Relaxed structures from a DFT study of the aqueous cleavage of the Al-P bond of AlCl2(H2O)-PH2 (a cluster model of AlP) by HCl; 3 further explicit waters, its parts already together

They can include metastable forms and fragments. Learned potentials proposed many of the starting structures.

The reactants' complex (1 Al, 3 Cl, 11 H, 4 O and 1 P atoms, singlet), relaxed in B3LYP-D4 in a continuum of water:
20
pbc="F F F"
O -0.342 0.655 1.617
Al 0.112 -1.083 2.047
Cl 0.961 -0.95 4.037
Cl -1.796 -2.111 2.091
P 1.509 -1.924 0.36
Cl 1.721 2.402 0.322
O 0.553 -0.754 -2.601
O -0.208 1.505 -1.771
O -2.257 1.031 -0.177
H 0.389 1.259 1.265
H -1.133 0.797 1.015
H 1.668 -3.234 0.883
H 2.738 -1.417 0.858
H 0.484 1.84 -1.107
H 0.915 -1.232 -1.817
H 1.292 -0.692 -3.229
H -1.048 1.341 -1.239
H 0.122 0.579 -2.132
H -2.899 1.749 -0.042
H -2.782 0.238 -0.38

The products' complex (1 Al, 3 Cl, 11 H, 4 O and 1 P atoms, singlet), relaxed in B3LYP-D4 in a continuum of water:
20
pbc="F F F"
O 1.601 0.313 0.563
Al 1.352 -0.952 1.818
Cl -0.489 -2.017 1.398
Cl 3.028 -2.292 1.716
P -1.246 -0.953 -2.204
Cl 1.211 0.061 3.706
O -0.081 2.216 0.456
O 2.077 -0.456 -1.845
O -2.252 0.854 1.36
H 0.122 2.924 1.086
H 1.829 0.04 -0.396
H -1.87 -2.164 -1.813
H -2.074 -0.724 -3.333
H -1.977 -0.122 -1.319
H -0.916 1.793 0.789
H 0.948 1.115 0.521
H 1.167 -0.637 -2.167
H 2.418 0.242 -2.427
H -2.951 0.81 0.688
H -1.896 -0.052 1.4

An intermediate (1 Al, 3 Cl, 11 H, 4 O and 1 P atoms, singlet), relaxed in B3LYP-D4 in a continuum of water:
20
pbc="F F F"
O 0.895 1.034 0.045
Al 0.508 -0.87 0.053
Cl 2.561 -1.24 0.959
Cl -0.149 -3.033 -0.155
P 1.647 -1.056 -2.22
Cl -1.585 2.668 -0.595
O -1.768 1.432 2.276
O -0.374 -0.683 1.739
O -1.103 -0.327 -0.935
H 0.18 1.712 -0.114
H 1.506 1.387 0.714
H 2.559 -0.051 -2.602
H 0.865 -1.135 -3.391
H -1.324 2.007 2.919
H -1.78 1.947 1.434
H -1.429 0.615 -0.888
H -1.878 -0.911 -0.88
H -0.912 0.153 1.962
H 2.454 -2.198 -2.383
H -0.874 -1.45 2.063

An intermediate (1 Al, 3 Cl, 11 H, 4 O and 1 P atoms, singlet), relaxed in B3LYP-D4 in a continuum of water:
20
pbc="F F F"
O 1.746 0.142 0.949
Al -0.095 0.675 1.082
Cl 0.398 2.936 0.829
Cl 0.035 0.723 3.363
P -2.534 1.381 1.28
Cl -0.896 -1.501 0.975
O 2.556 -1.323 -1.038
O -0.236 0.68 -0.861
O 0.099 -1.545 -2.287
H 2.065 -0.453 0.189
H 2.153 -0.182 1.768
H -3.304 1.497 0.102
H -2.817 2.629 1.871
H -3.385 0.552 2.038
H 1.742 -1.531 -1.551
H 2.91 -2.18 -0.755
H -0.14 -0.146 -1.415
H 0.202 1.416 -1.32
H -0.016 -1.517 -3.25
H -0.483 -2.254 -1.97
